| Crystal | Case | Functional | Remark | Result |
|---|---|---|---|---|
| amorphous In-Zn-O with In:Zn = 5:1 | O atom (bonded to 2 In and 1 Zn; 3.86 Å from the defect) at interstitial H (charge -1; as a hydroxyl; nearest metals In at 2.4 Å, In at 2.7 Å, In at 2.8 Å, In at 2.8 Å and Zn at 3.2 Å) | LAK on r2SCAN geometries | such values missed their lab check; a learned potential made the glass; it may ionize in a larger cell; metals trap two of the electrons, and in HSE06 such forms are almost never as stable as charge +1; includes a lasting rearrangement of the glass | ¹⁷O quadrupolar coupling constant C_Q 2.18 MHz |
| α-AlF3(01-12) at the hexacoordinated surface site | reaction Al(PEt3)* + 3 F* → Al vacancy + AlF3(PEt3)(g) at a top Al atom (originally bonded to 6 F), 1.92 nm² surface cell | HSE06-D3(BJ)//r2SCAN+rVV10 | not checked against measurements; a state may be metastable | etch product desorption energy 5.47 eV |
| V_O near the SiO2/Si0.75Ge0.25(001) interface, Si0.75Ge0.25 strained to Si | 0.4 Å from interface 1 in a-SiO2, coordinated by 2 Si | TASK | one site in one model; one charge is only metastable; the same calculation in HSE06 missed its lab check | energy of the +2/+1 transition level relative to the valence-band edge of Si0.75Ge0.25 -0.22 eV; energy of the +2/0 transition level relative to the valence-band edge of Si0.75Ge0.25 -1.77 eV; energy of the +1/0 transition level relative to the valence-band edge of Si0.75Ge0.25 -3.32 eV |
| intermediate no. 3 in the aqueous H3PO4 reaction that cleaves the Hf-O bond of Hf(OH)3-OHf(OH)3, a HfO2 cluster model | 1 further explicit water, etchant at 1 mol/L, a path on which the metal first binds the new group; at this point: with the bond whole and a new group other than water on the metal | ωB97M-V/SMD//B3LYP-D4 | - | Wiberg bond order between the central Hf and the leaving O 0.52; intrinsic atomic orbital (IAO) charge on the Hf center 1.74 e; IAO partial charge of the leaving oxygen atom -0.78 e |
| vapor-phase oxidative addition (OA) step Pt(CH3)2(CO) + CH3OH → PtH(CH3O)(CH3)2(CO) | - | CCSD(T)//ωB97X-D3(BJ) | the same calculation in ωB97M-V missed its lab check on transition metals' reaction enthalpies; a species has a lower, rearranged form; the path may end in a higher isomer of the product | molar reaction enthalpy Δ_rH at T = 298 K 34.3 kJ/mol |
| the reaction (Cp)* → cyclo[CCHCHCHCH]* + H* on Si-terminated NiSi2(111) precovered with 5.2 CH3 per nm² | 1.15 nm² cell | rev-vdW-DF2 | this method missed its lab check on clean surfaces' barriers | activation barrier relative to the adsorbed reactant 1.25 eV; reverse barrier referenced to the products adsorbed separately 1.23 eV; coverage-induced shift of the transition-state energy from its clean-surface value, both relative to the gas phase 0.53 eV |
| aqueous conversion of [Ce(C2O4)3(H2O)2]³⁻ (distorted dodecahedral, doublet, ligand bound by 6 carboxyl O) to [Ce(C2O4)3(H2O)3]³⁻ (capped square antiprismatic, doublet, ligand bound by 6 carboxyl O) | balanced by liquid water; ligand, in any protonation state: oxalate | LC-ωPBE-D3(BJ)/SMD//B3LYP-D4 with no outer waters | not checked against measurements | ΔG° at 25 °C 22.2 kJ/mol |
| a bilayer of H-MoSeTe (Se-Mo-Te from the bottom) on H-MoSeTe (Te-Mo-Se from the bottom) in AbA BcB stacking | sites lettered from the bottom, anions in capitals | LDA | not checked against measurements | vertical distance between the nearest atomic planes of adjacent layers 2.937 Å; electrostatic potential offset between vacuum plateaus (top minus bottom) -96.4 mV; interlayer shear frequency ω_S in the rigid-layer model 19.6 1/cm; rigid-layer LBM frequency 30.3 1/cm; VB1–VB2 splitting at K 99 meV; difference in mean electrostatic potential at the atomic sites (upper layer minus lower) -93.4 mV |